Computed values

At the HSE06 on r2SCAN+rVV10 geometries level, paired Sc_Al substituents at the 180° DW on (21-30) in wz-AlN (stepped IDB* (a kink each 2½ cells), propagating through movement of those kinks, net defect charge 0, defect coordinates (0.333, 0.667, 0) and (-0.333, 0.333, -0.5) referred to the cell of the nonpolar parent phase, one defect in each 82 Å² of wall) (remark: not checked against measurements) shows an energy of attraction between the defect and the domain wall (negative if they repel) of 0.134 eV and an abs(E<sub>domain</sub> 1 − E<sub>domain</sub> 2) of the defect of 0.000 eV.
At the PBEsol on r2SCAN+rVV10 geometries level, V_O point defect at the 180° DW on (010) in o-HfO<sub>2</sub> (Pca2_1) (defect of charge +2 at the 4-coordinated O site (0.25, 0.25, 0.25) in paraelectric parent coordinates, one per 53 Å² of wall, tetragonal pattern unreversed, polar layers unshifted) (remark: not checked against measurements; the wall slides freely from some places; uncorrected for its images' field, which can attract the wall) shows an energy of attraction between the defect and the domain wall (negative if they repel) of 0.758 eV.
At the PBEsol on r2SCAN+rVV10 geometries level, Y in place of Hf at the 180° domain wall on (010) in polar orthorhombic (Pca21) HfO2 (with the tetragonal pattern reversed and the polar layers in register, which is locally Pbca, charge -1, defect at (0, 0, 0) of the non-polar parent's cell, one defect per 53 Å² of wall) (remark: not checked against measurements; uncorrected for its images' field, which can attract the wall) shows an energy of attraction between the defect and the domain wall (negative if they repel) of 0.039 eV and an abs(E<sub>domain</sub> 1 − E<sub>domain</sub> 2) of the defect of 0.001 eV.
According to PBEsol on r2SCAN+rVV10 geometries, N impurity replacing O at the 180° DW on (010) in the polar o-phase (Pca2_1) of ZrO<sub>2</sub> (Pbca-type wall with reversed tetragonal displacements and in-register polar layers, defect of charge -1 at fractional coordinates (0.25, 0.75, 0.25) of the nonpolar parent, 3-fold oxygen site, wall area per defect 54 Å²) (remark: not checked against measurements; uncorrected for its images' field, which can attract the wall) has an energy of attraction between the defect and the domain wall (negative if they repel) of 0.050 eV and an abs(E<sub>domain</sub> 1 − E<sub>domain</sub> 2) of the defect of 0.000 eV.
At the r2SCAN on r2SCAN+rVV10 geometries level, Ce impurity replacing Hf at the 180° DW on (010) in the polar o-phase (Pca2_1) of Hf<sub>0.5</sub>Zr<sub>0.5</sub>O<sub>2</sub> (with tetragonal displacements inverted across the wall and no slip of the polar layers, giving local Pbca order, alternating cation planes normal to c, charge state 0, defect occupying (0, 0, 0) in reduced coordinates of the nonpolar parent, 53 Å² of wall per defect) (remark: not checked against measurements) shows an energy of attraction between the defect and the domain wall (negative if they repel) of 0.017 eV and an abs(E<sub>domain</sub> 1 − E<sub>domain</sub> 2) of the defect of 0.000 eV.
According to r2SCAN on r2SCAN+rVV10 geometries, N impurity replacing O at the 180° DW on (010) in the polar o-phase (Pca2_1) of Hf<sub>0.5</sub>Zr<sub>0.5</sub>O<sub>2</sub> (charge state -1, 3-fold O site, defect position (0.25, 0.75, 0.25) in the cell of the nonpolar parent phase, alternating cation layers along c, tetragonal pattern and polar-layer registry preserved, 1 defect/53 Å² of wall) (remark: not checked against measurements; the wall slides freely from some places; the wall is held partway through a step, so it depends on the defects' spacing; uncorrected for its images' field, which can attract the wall) has an energy of attraction between the defect and the domain wall (negative if they repel) of 0.200 eV.
At the r2SCAN+rVV10 level, an aluminum vacancy point defect sitting on the 180° wall between polar domains, wall plane (10-10), in AlN with the wurtzite (B4) structure (zigzag inversion domain boundary (IDB*), charge state q = -3, one defect per 93 Å² of wall) (remark: not checked against measurements; uncorrected for its images' field, which can attract the wall) shows an energy of attraction between the defect and the domain wall (negative if they repel) of 0.644 eV and an abs(E<sub>domain</sub> 1 − E<sub>domain</sub> 2) of the defect of 0.000 eV.
According to LDA on r2SCAN+rVV10 geometries, Al substituting for Hf paired with an O vacancy at the 180° domain wall on (100) in polar orthorhombic (Pca2₁) HfO<sub>2</sub> (unreversed tetragonal mode, in-register polar layers, q = +1, pair at nonpolar parent positions (0, 0, 0) and (0.25, -0.25, -0.25), O site (CN = 3), A<sub>DW</sub> = 51 Å² per pair) (remark: not checked against measurements; the wall slides freely from some places; the fixed cell favours places midway through a step; the wall is held partway through a step, so it depends on the defects' spacing; uncorrected for its images' field, which can attract the wall) has an energy of attraction between the defect and the domain wall (negative if they repel) of 0.385 eV.
According to r2SCAN on r2SCAN+rVV10 geometries, Al in place of Hf at the 180° domain wall on (010) in polar orthorhombic (Pca21) Hf0.5Zr0.5O2 (with the tetragonal pattern reversed and the polar layers in register, which is locally Pbca, cations ordered in planes that alternate along c, at +1% biaxial strain across the polar axis, charge -1, defect at (0, 0, 0) of the non-polar parent's cell, one defect per 53 Å² of wall) (remark: not checked against measurements; uncorrected for its images' field, which can attract the wall) has an energy of attraction between the defect and the domain wall (negative if they repel) of 0.001 eV and an abs(E<sub>domain</sub> 1 − E<sub>domain</sub> 2) of the defect of 0.001 eV.
According to HSE06 on r2SCAN+rVV10 geometries, V_O point defect at the 180° DW on (010) in o-Hf<sub>0.5</sub>Zr<sub>0.5</sub>O<sub>2</sub> (Pca2_1) (with the tetragonal pattern kept and the polar layers in register, cations ordered in planes that alternate along c, at +1% biaxial strain across the polar axis, charge +2, defect at (0.25, 0.75, 0.25) of the non-polar parent's cell, 3-fold O site, one defect per 53 Å² of wall) (remark: not checked against measurements; the periodic cell distorts the wall's potential step; the wall slides freely from some places; the wall is held partway through a step, so it depends on the defects' spacing; uncorrected for its images' field, which can attract the wall) has an energy of attraction between the defect and the domain wall (negative if they repel) of 0.451 eV.
According to r2SCAN+rVV10, W impurity replacing Hf at the 180° DW on (010) in the polar o-phase (Pca2_1) of HfO<sub>2</sub> (same tetragonal distortion in both domains, no polar-layer offset, q = +2, defect at nonpolar parent coordinates (0, 0, 0), 53 Å² of DW per defect) (remark: not checked against measurements; uncorrected for its images' field, which can attract the wall) has an energy of attraction between the defect and the domain wall (negative if they repel) of 0.629 eV and an abs(E<sub>domain</sub> 1 − E<sub>domain</sub> 2) of the defect of 0.001 eV.